When NaPO3NH3 (P63) is calculated with r²SCAN, the electrons per atom (filled shells, P 3p) is 1.2, the band centre from the valence band top (filled shells, P 3p) is -4.69 eV, the electrons per atom (filled shells, O 2p) is 5.1, the band centre from the valence band top (filled shells, O 2p) is -2.03 eV, the electrons per atom (filled shells, N 2p) is 4.3 and the band centre from the valence band top (filled shells, N 2p) is -6.10 eV.
We ran r²SCAN on CoIrS4 (P21/c) and found that its field gradient Vzz (Co) is -2.45 ×10²¹ V/m², its field gradient's asymmetry (Co) is 0.89, its quadrupole coupling size (Co) is 24.9 MHz and its highest NQR line (Co) is 4.88 MHz.
We ran r²SCAN on Ti2CrSi6 (C222) and found that its bulk modulus is 167 GPa.
We ran r²SCAN+rVV10 on CaC2O4·3H2O (P-1) and found that its calculated band gap is 4.1 eV.
When Ba8Ga7 (P213) is calculated with r²SCAN, the volume is 37 Å³/atom.
When Mo(SO4)2 (P-1) is calculated with r²SCAN+U+rVV10, the energy above hull is 31 meV/atom and the density is 3.37 g/cm³.
We ran r²SCAN on La3Ir2O (C2/c) and found that its electrons per atom (filled shells, O 2p) is 4.7 and its band centre from the Fermi level (filled shells, O 2p) is -4.70 eV.
We ran r²SCAN+rVV10 on C17H11IN6 (Cc) and found that its formation energy is 0.1 eV/atom.
When Sr2USe4 (Pbam) is calculated with r²SCAN+rVV10, the field gradient Vzz (Sr) is 3.09 ×10²¹ V/m², the field gradient's asymmetry (Sr) is 0.93, the quadrupole coupling size (Sr) is 22.8 MHz and the highest NQR line (Sr) is 3.52 MHz.
When FrLi2As (Pmmn) is calculated with r²SCAN, the r2SCAN gap without the coupling is 0.80 eV.
When C14H14Mn2NO8P (P-1) is calculated with r²SCAN+rVV10, the nearest neighbours (H–C) is 1.09 Å, the nearest neighbours (C–O) is 1.15 Å, the nearest neighbours (N–C) is 1.50 Å, the nearest neighbours (N–P) is 1.62 Å and the nearest neighbours (Mn–C) is 1.77 Å.
When CaBi2B4O10 (P-1) is calculated with r²SCAN, the hole mass (at 14° from [11−1]) is 2.2 m_e, the hole mass (at 17° from the normal to the bc plane) is 4.7 m_e and the hole mass (at 21° from b) is 7.8 m_e.
When C4H12F2Ga2N2O8P2 (P-1) is calculated with r²SCAN+rVV10, the bulk over shear modulus is 1.80, the longitudinal sound speed is 5.33 km/s, the transverse sound speed is 3.01 km/s, the mean sound speed is 3.35 km/s, the Debye temperature is 490 K and the minimum lattice thermal conductivity is 1.5 W/(m K).
We ran r²SCAN on NiPt9Sn2 (P4/mmm) and found that its formation energy is -0.3 eV/atom.
We ran r²SCAN+rVV10 on Cs2Ho2PaS6 (C2/m) and found that its formation energy is -2.1 eV/atom.
We ran r²SCAN on Ni3Ir (Pmmn) and found that its magnetic moment is 0.9 μB/atom.
We ran r²SCAN on Cs3Mn2H9 (P63/mmc) and found that its distance to the next valence band of its spin is 0.00 eV.
When Fr6I5Br (C2/m) is calculated with r²SCAN+rVV10, the formation energy is -1.7 eV/atom.
We ran HSE on KTlTiF6 (P312) and found that its calculated least direct gap is 5.36 eV, its calculated band gap with spin-orbit coupling is 5.26 eV and its calculated least direct gap with spin-orbit coupling is 5.35 eV.
When ErU2O2S3 (I4/mmm) is calculated with r²SCAN, the mean Bader basin volume (Er) is 14.7 Å³, the mean Bader basin volume (U) is 18.3 Å³, the mean Bader basin volume (O) is 10.8 Å³ and the mean Bader basin volume (S) is 27.1 Å³.
When MgNiIr2 (Cm) is calculated with HSE, the calculated band gap is 0.0 eV.
We ran r²SCAN on La2RhIr3Sn4 (P-4m2) and found that its resistivity times mean free path along worst axis is 48.6 ×10⁻¹⁶ Ω m².
When AgBiPdSe3 (P212121) is calculated with r²SCAN+rVV10, the distance to the next valence band is 0.00 eV.
When CaScAs (I4/mmm) is calculated with r²SCAN, the mean Bader charge (Ca) is 1.35 e, the mean Bader charge (Sc) is 0.79 e and the mean Bader charge (As) is -2.15 e.